First-principles data

compound, space group, system, method, result
Ni4Ga3Ge, R3, "(01-12) surface, no spin", DFT-r2SCAN, specific surface energy 1.48 J m⁻²
(010) MnPdO₄ surface, #65, -, DFT-r2SCAN, WF 7.31 eV
ZnCrF5, C2/c, -, r2SCAN+U, net magnetization 0.00 Bohr magnetons per atom
Sr3CaN2Cl2, Cm, -, DFT-r2SCAN, theoretical minimum vertical gap between the valence and conduction bands 2.30 eV
Cu2Ga2TeSe3, C2, -, DFT-HSE06, formation energy -0.57 eV per atom
HfSnO₄, #65, -, DFT-HSE06, theoretical minimum vertical gap between the valence and conduction bands 4.12 eV
Ba₂LaAg₅Se₆, #12, -, "a photodiode's simulation (drift-diffusion, with HSE06's gap and AMSET on r2SCAN's bands)", photodiode cut-off frequency 0.91 GHz; efficiency-bandwidth product 0.91 GHz; J_sat 79.8 A/cm²; quantum efficiency at a wavelength of 355 nm 100 %
HgBeTe2, I-42d, "temperature: 300, mass of: Hg, mass: 112.4", "Boltzmann equation in r2SCAN, with Hg's mass set to 112.4", "relative coherence contribution to the lattice thermal conductivity at room temperature (BTE, r2SCAN, one element's mass changed) 4.19 %; four-phonon contribution to the total scattering rate of heat-carrying phonons at room temperature with one element's mass modified (BTE, r2SCAN) 21.7 %; mean free path Λ_50 at which the normalized cumulative κ_lat reaches 0.5 (r²SCAN BTE, one element's mass modified, T = 300 K) 102.7 nm; a-axis lattice thermal conductivity κ_lat at room temperature with mass substitution on one element (r2SCAN, phonon BTE) 2.62 W/mK; r2SCAN lattice thermal conductivity κ_lat in the b direction at room temperature from the Boltzmann transport equation with one element's mass altered 2.62 W/mK; lattice thermal conductivity along the c axis at room temperature (BTE, r2SCAN, one element's mass modified) 2.20 W/mK"
Hf₂Te₃, #148, -, G₀W₀@r2SCAN, hot-electron lifetime at 2 eV (G0W0) 3.07 fs; inelastic mean free path of electrons at 2 eV from one-shot GW 0.6 nm; inelastic mean free path of electrons at 5 eV from one-shot GW 0.7 nm; hot-hole lifetime at 2 eV (G0W0) 9.9 fs; inelastic scattering length of holes at 2 eV in the G0W0 approximation 4.3 nm
(011̄1) Ni₂ZnSi₂ surface, #164, no spin, DFT-r2SCAN, WF 4.62 eV
Zr₂BC, #63, -, DFT-r2SCAN, formation energy -0.89 eV per atom
AsSe2, C2, -, "AMSET without the carriers' screening of phonons (r2SCAN's bands fitted to HSE06's, with spin-orbit coupling)", "POP share of the total electron scattering rate at 600 K (pure crystal) 75 %; best-to-worst-axis S²σ ratio at 600 K from AMSET, at the electron concentration that maximizes the best-axis S²σ 1.7; maximum n-type power factor along the best axis at 600 K (AMSET) 19.7 μW/(cm K²); n-type electrical conductivity from AMSET at a carrier density of 10¹⁹ cm⁻³ and T = 600 K 18 S/cm; AMSET carrier mobility at an n-type doping level of 10¹⁹ cm⁻³ and T = 600 K 11 cm²/Vs"